Simulation summary

| Formula | Space group | System | experiment | Method | Remark | Result |
|---|---|---|---|---|---|---|
| rhombohedral N$_3$SiSr$_3$ | R$\bar{3}$, rhombohedral | - | - | MACE-MPA-0+D3(BJ) (machine-learned potential) | - | formation energy -1.07 eV/atom |
| cubic triiron silicide | Fm$\bar{3}$m, cubic | FM ordering | Fe3Si (Fm-3m): density = 7.24 g/cm³ (X-ray); Fe3Si (gupeiite, Fm-3m): a = 5.67 Å | PBEsol | - | lattice constant a 5.557 Å; density 7.573 g/cm³; mean distance to the nearest neighbour 2.406 Å |
| tetragonal GeIn$_4$Sc$_5$ | P4/mmm, tetragonal | (110) plane strained biaxially by +3% | - | PBEsol | - | volume 21.6 Å³/atom |
| RbMnBiCl6 | P312 | - | - | r2SCAN | - | electron effective mass 1.22 m_e |
| α-PbO2-type germanium dioxide | - | (010)-plane biaxial strain: -3%, cell clamped out of plane | - | HSE06 | - | mean distance to the nearest neighbour 1.824 Å; shortest distance from Ge to its first shell of neighbours 1.824 Å; longest distance from Ge to its first shell of neighbours 1.913 Å |
| orthorhombic Cu$_3$Mo$_2$Pt$_6$W | Cmmm, orthorhombic | (001) plane strained biaxially by +2% | - | PET-OMat-S (machine-learned potential) | - | energy relative to the unstrained cell 9.293 meV/atom; mean in-plane stress, positive in tension 5.252 GPa |
| monoclinic Al$_8$As$_3$P$_5$ | Pm, monoclinic | - | - | HISS | doubtful: it includes the strain energy of another functional's geometry | energy relative to the Amm2 order with 38% unlike pairs -0.307 meV/atom |
| SnTe3 | P4/nmm | - | - | mBEEF | - | density of states within about 0.2 eV of the Fermi level 0.433 states/eV per atom |
| orthorhombic CoPt$_2$W | Cmcm, orthorhombic | P = 4 GPa | - | r²SCAN+rVV10 | - | magnetic moment 0.48 μB/atom |
| monoclinic Br$_4$C$_6$O$_6$Ru$_2$ | C2/m, monoclinic | - | - | evGW0@r²SCAN | - | theoretical band gap 5.26 eV |
| orthorhombic AlGaPt$_2$Rh | Cmmm, orthorhombic | (100) plane strained biaxially by -1.2% | - | r2SCAN | - | lattice constant a 2.972 Å; lattice constant b 16.61 Å; lattice constant c 5.855 Å; density 13.55 g/cm³; mean distance to the nearest neighbour 2.546 Å; shortest distance from Al to its first shell of neighbours 2.537 Å |
| tetragonal Pb$_4$SSe$_2$Te | I$\bar{4}$2m, tetragonal | - | - | PET-OMat-S (machine-learned potential) | - | volume 41.5 Å³/atom |
| hcp copper | - | (0001) plane strained biaxially by +1.5% | - | PBEsol | - | density of states within about 0.2 eV of the Fermi level 0.324 states/eV per atom; mean Fermi velocity 9.567 10⁵ m/s; energy relative to the unstrained cell 4.567 meV/atom; mean in-plane stress, positive in tension 4.507 GPa |
| monoclinic MgSSe$_2$Te$_3$Zn$_5$ | Pm, monoclinic | - | - | HSE06 | - | volume 26.0 Å³/atom |
| rhombohedral CaO$_8$Rb$_2$Se$_2$ | R$\bar{3}$m, rhombohedral | same cell size and shape as Rb$_2$PbSe$_2$O$_8$ | - | PBEsol | - | shear modulus (Hill average) 14.73 GPa; Young's modulus (Hill average) 38.09 GPa; elastic constant C11 53.84 GPa; elastic constant C12 28.52 GPa; elastic constant C13 14.63 GPa |
| monoclinic AuV$_2$ | C2/m, monoclinic | (100)-plane biaxial strain: +1%, cell clamped out of plane | - | HSE06 | - | density of states within about 0.2 eV of the Fermi level 0.622 states/eV per atom; energy relative to the unstrained cell 3.631 meV/atom; mean in-plane stress, positive in tension 3.915 GPa |